DFT results

We ran r²SCAN+rVV10 on the HfTe2–phosphorene monolayer interface and found that its unrelaxed work of adhesion is 0.283 J/m^2, its out-of-plane spacing between the 2D layer and the electrode is 3.534 Å, its work function Φ of the contact is 4.827 eV and its vacuum level (VL) shift due to the added sheet is 0.070 eV.
When hexagonal CdSe(11-20) covered by c-BN(110) is calculated with r²SCAN+rVV10 with HSE06 band edges, the valence-band edge of BN above that of CdSe is -1.40 eV and the conduction-band edge of BN above that of CdSe is 2.94 eV.